First-principles data

cleavage of hydrogen from surface-bound SiH3OCH(CH3)2, with SiH2OCH(CH3)2 and H both staying adsorbed, on C54-TiSi2(111) terminated by silicon was studied in rev-vdW-DF2, where its length of the breaking Si-H bond in the transition state equals 2.64 Å, its magnitude of the imaginary frequency at the transition state in the rigid-slab approximation equals 54 cm-1, its net QTAIM charge on the adsorbate in the transition state equals -0.57 e and its ΔE_ZPE‡ for the forward reaction equals -0.04 eV.
splitting of chemisorbed SiH2 into adsorbed SiH and a hydrogen adatom on Si-terminated NiSi2(111) was studied in rev-vdW-DF2, where its length of the breaking Si-H bond in the transition state equals 1.98 Å, its magnitude of the imaginary frequency at the transition state in the rigid-slab approximation equals 767 cm-1, its net QTAIM charge on the adsorbate in the transition state equals -0.15 e and its ΔE_ZPE‡ for the forward reaction equals -0.09 eV.
Within rev-vdW-DF2, SiH2Cl2(ads) → SiHCl2(ads) + H(ads) on the Cu(111) surface is found to have a length of the breaking Si-H bond in the transition state of 1.94 Å, a magnitude of the imaginary frequency at the transition state in the rigid-slab approximation of 527 cm-1, a net QTAIM charge on the adsorbate in the transition state of -0.21 e and a ΔE_ZPE‡ for the forward reaction of -0.06 eV.
the splitting of surface-bound SiHOC(CH3)(CHC(CH3)(O)) into surface-bound SiOC(CH3)(CHC(CH3)(O)) and one H adatom on the CsCl-type RuSi(110) slab terminated by Ru and Si was studied in rev-vdW-DF2, where its length of the breaking Si-H bond in the transition state equals 2.84 Å, its magnitude of the imaginary frequency at the transition state in the rigid-slab approximation equals 330 cm-1, its net QTAIM charge on the adsorbate in the transition state equals -0.22 e and its ΔE_ZPE‡ for the forward reaction equals -0.10 eV.